{"formula": "O vacancy near the interface of HfO2/SiO2 on Si(001)", "case": "4.6 Å into the amorphous HfO2 from interface 3, the second SiO2/HfO2 interface, bonded to 3 hafnium atoms", "xc": "HSE06", "remark": "one site in one model; includes a wider rearrangement of the stack; not converged with the cell's size; a lower structure may be missing; this method missed its lab check", "thermodynamic transition level ε(+2/0) relative to the Si valence band maximum [eV]": 0.77, "distance of the (+2/0) trap level below E_C of Si [eV]": 0.36, "defect level (+2/0) above E_V of a-HfO2 [eV]": 3.99, "separation between the amorphous HfO2 conduction-band edge and the +2/0 trap level, E_C − E_t [eV]": 1.56, "defect level (+2/0) above E_V of a-SiO2 [eV]": 4.63, "separation between the amorphous SiO2 conduction-band edge and the +2/0 trap level, E_C − E_t [eV]": 2.85}
{"formula": "interstitial H near the interface of SiO2 on Si(001) (model 3)", "case": "1.3 Å into the amorphous SiO2 from interface 1, bonded to 1 Si at charge +1, bonded to 1 Si at charge -1", "xc": "HISS", "remark": "one site in one model; one charge is only metastable; its rebonding leaves an atom further out short of a bond; the H stays a proton, with its electrons on the stack's own atoms; the same calculation in HSE06 missed its lab check", "thermodynamic transition level ε(+1/0) relative to the Si valence band maximum [eV]": 1.71, "thermodynamic transition level ε(0/-1) relative to the Si valence band maximum [eV]": 1.43}